Simulation summary

With DFT (r2SCAN), we obtain for YbAsO4 (space group I41/amd) a density of 6.80 g/cm³.